## a-InGaZnO (In:Ga:Zn = 2:1:3), O atom (bonded to 3 Zn; to 1 Ga and 3 Zn without the defect; 2.64 Å from the defect) at interstitial H (charge -1; as a hydroxyl; nearest metals Zn at 2.4 Å, Ga at 2.4 Å, In at 2.6 Å, In at 2.8 Å and Zn at 3.0 Å)
LAK on r2SCAN geometries results
remark: such values missed their lab check; a learned potential made the glass; metals trap two of the electrons, and in HSE06 such forms are almost never as stable as charge +1
quadrupole coupling C_Q of ¹⁷O: 5.51 MHz

## amorphous In-Zn oxide (In:Zn = 1:2), O atom (bonded to 3 In at 2.07 to 2.19 Å), defect-free, quenched sample 6
r²SCAN results
remark: such values missed their lab check; a learned potential made the glass
quadrupole coupling C_Q of ¹⁷O: 4.61 MHz
field-gradient asymmetry η: 0.32

## amorphous Ga-Zn oxide (Ga:Zn = 5:1), O atom (bonded to 3 Ga; 2.66 Å from the defect) at an O vacancy holding two H (charge 0; as two H on metals; the missing O was bonded to 2 Ga and 1 Zn; nearest metals Ga at 1.7 Å, Ga at 1.9 Å, Zn at 2.0 Å, Ga at 3.0 Å and Ga at 3.2 Å)
LAK on r2SCAN geometries results
remark: such values missed their lab check; a learned potential made the glass
quadrupole coupling C_Q of ¹⁷O: 5.51 MHz

## low-density amorphous structure of InGaZnO$_4$ at 5.24 grams per cubic centimetre, O atom (bonded to 3 Ga; 3.45 Å from the defect) at an O vacancy holding one H (charge -1; as H on metal; the missing O was bonded to 2 In and 1 Zn; nearest metals In at 1.5 Å, In at 1.8 Å, Zn at 2.1 Å, Ga at 3.3 Å and Zn at 3.5 Å)
LAK on r2SCAN geometries results
remark: such values missed their lab check; a learned potential made the glass; it may ionize in a larger cell; metals trap two of the electrons, and in HSE06 such forms are almost never as stable as charge +1; the sign means little, as η is near 1
quadrupole coupling C_Q of ¹⁷O: -3.45 MHz

## amorphous In-Ga mixed oxide with a molar In-to-Ga ratio of 1:5, O atom (bonded to 2 In and 2 Ga; 3.53 Å from the defect) at an O vacancy (charge +2; the missing O was bonded to 1 In and 2 Ga; nearest metals Ga at 1.9 Å, In at 2.2 Å, Ga at 2.3 Å, Ga at 3.2 Å and Ga at 3.3 Å)
r²SCAN results
remark: such values missed their lab check; a learned potential made the glass
quadrupole coupling C_Q of ¹⁷O: 3.25 MHz
field-gradient asymmetry η: 0.53

## amorphous In-Ga-Zn oxide (In:Ga:Zn = 1:4:1), O atom (bonded to 2 In and 2 Zn; 2.68 Å from the defect) at interstitial H (charge -1; as a hydroxyl; nearest metals Ga at 2.4 Å, In at 2.4 Å, Ga at 2.5 Å, Zn at 2.6 Å and Ga at 2.7 Å)
r²SCAN results
remark: such values missed their lab check; a learned potential made the glass; metals trap two of the electrons, and in HSE06 such forms are almost never as stable as charge +1
quadrupole coupling C_Q of ¹⁷O: 2.04 MHz
field-gradient asymmetry η: 0.60

## a-InGaZnO (In:Ga:Zn = 1:3:2), O atom (bonded to 1 In and 2 Ga; 3.78 Å from the defect) at an O vacancy (charge +2; the missing O was bonded to 1 In, 2 Ga and 1 Zn; nearest metals In at 2.1 Å, Zn at 2.3 Å, Ga at 2.4 Å, Ga at 2.4 Å and In at 2.8 Å)
HSE06 on r2SCAN geometries results
remark: such values missed their lab check; a learned potential made the glass
quadrupole coupling C_Q of ¹⁷O: 3.58 MHz

## amorphous In-Ga mixed oxide with a molar In-to-Ga ratio of 2:1, O atom (bonded to 2 In and 2 Ga; 3.48 Å from the defect) at interstitial H (charge -1; as a hydroxyl; nearest metals In at 2.5 Å, In at 2.6 Å, In at 2.7 Å, Ga at 2.8 Å and Ga at 3.1 Å)
HSE06 on r2SCAN geometries results
remark: such values missed their lab check; a learned potential made the glass; metals trap two of the electrons, and in HSE06 such forms are almost never as stable as charge +1; includes a lasting rearrangement of the glass
quadrupole coupling C_Q of ¹⁷O: 1.62 MHz

## amorphous In-Ga-Zn oxide (In:Ga:Zn = 3:2:1), O atom (bonded to 2 In and 1 Ga; 3.54 Å from the defect) at interstitial H (charge +1; as a hydroxyl; nearest metals Ga at 2.5 Å, In at 2.6 Å, In at 2.8 Å, In at 3.1 Å and In at 3.3 Å)
HSE06 on r2SCAN geometries results
remark: such values missed their lab check; a learned potential made the glass
quadrupole coupling C_Q of ¹⁷O: 4.69 MHz

## amorphous In-Ga mixed oxide with a molar In-to-Ga ratio of 3:1, O atom (bonded to 3 In and 1 Ga; 3.18 Å from the defect) at an O vacancy (charge +2; the missing O was bonded to 2 In and 1 Ga; nearest metals In at 2.3 Å, Ga at 2.3 Å, In at 2.4 Å, Ga at 3.2 Å and In at 3.4 Å)
LAK on r2SCAN geometries results
remark: such values missed their lab check; a learned potential made the glass; includes a lasting rearrangement of the glass
quadrupole coupling C_Q of ¹⁷O: 1.79 MHz

## amorphous In-Ga mixed oxide with a molar In-to-Ga ratio of 1:2, O atom (bonded to 1 In and 2 Ga; 3.84 Å from the defect) at an O vacancy holding one H (charge -1; as H on metal; the missing O was bonded to 1 In and 2 Ga; nearest metals Ga at 1.5 Å, In at 1.6 Å, Ga at 2.3 Å, Ga at 3.3 Å and In at 3.4 Å)
r²SCAN results
remark: such values missed their lab check; a learned potential made the glass; metals trap two of the electrons, and in HSE06 such forms are almost never as stable as charge +1
quadrupole coupling C_Q of ¹⁷O: 6.40 MHz
field-gradient asymmetry η: 0.35

## amorphous Ga-Zn oxide (Ga:Zn = 1:2), O atom (bonded to 2 Ga and 2 Zn; 2.60 Å from the defect) at an O vacancy holding one H (charge -1; as H on metal; the missing O was bonded to 2 Ga and 1 Zn; nearest metals Zn at 1.8 Å, Ga at 1.9 Å, Ga at 2.1 Å, Zn at 2.7 Å and Ga at 3.4 Å)
LAK on r2SCAN geometries results
remark: such values missed their lab check; a learned potential made the glass; metals trap two of the electrons, and in HSE06 such forms are almost never as stable as charge +1
quadrupole coupling C_Q of ¹⁷O: 2.66 MHz

## amorphous In-Ga-Zn oxide (In:Ga:Zn = 2:3:1), O atom (bonded to 2 In and 1 Ga; 2.62 Å from the defect) at interstitial H (charge -1; as H on metal; nearest metals In at 1.9 Å, In at 2.0 Å, Ga at 2.7 Å, In at 3.1 Å and Zn at 3.2 Å)
r²SCAN results
remark: such values missed their lab check; a learned potential made the glass; usually not the lowest form at this charge; includes a lasting rearrangement of the glass
quadrupole coupling C_Q of ¹⁷O: 4.84 MHz
field-gradient asymmetry η: 0.68

## amorphous In-Ga-Zn oxide (In:Ga:Zn = 2:1:1), O atom (bonded to 3 In and 1 Ga; to 3 In, 1 Ga and 1 Zn without the defect; 3.21 Å from the defect) at interstitial H (charge -1; as a hydroxyl; nearest metals In at 2.4 Å, Ga at 2.5 Å, In at 2.8 Å, In at 2.8 Å and In at 3.2 Å)
LAK on r2SCAN geometries results
remark: such values missed their lab check; a learned potential made the glass; it may ionize in a larger cell; metals trap two of the electrons, and in HSE06 such forms are almost never as stable as charge +1; includes a lasting rearrangement of the glass
quadrupole coupling C_Q of ¹⁷O: 2.32 MHz

## In$_2$O$_3$ (amorphous), O atom (bonded to 4 In; 2.97 Å from the defect) at interstitial H (charge -1; as a hydroxyl; nearest metals In at 2.5 Å, In at 2.6 Å, In at 2.7 Å, In at 2.9 Å and In at 3.0 Å)
r²SCAN results
remark: such values missed their lab check; a learned potential made the glass; it may ionize in a larger cell; metals trap two of the electrons, and in HSE06 such forms are almost never as stable as charge +1
quadrupole coupling C_Q of ¹⁷O: -1.32 MHz
field-gradient asymmetry η: 0.72

## amorphous Ga-Zn mixed oxide with a molar Ga-to-Zn ratio of 2:1, O atom (bonded to 2 Ga and 1 Zn at 1.83 to 1.96 Å), quenched, defect-free, sample ID 7
r²SCAN results
remark: such values missed their lab check; a learned potential made the glass
quadrupole coupling C_Q of ¹⁷O: 5.90 MHz
field-gradient asymmetry η: 0.70